Computed values

Task: estimate the GFN1-xTB (tight binding) result for ordered Sn$_{0.5}$Si$_{0.5}$C$_4$ in #8.
Answer: V/N 7.9 Å³/atom

Q: What does DFT (LDA) give for CoV2Se4 in C2/m (+1% uniaxial strain along [100])?
A: The V/N is 16.0 Å³/atom.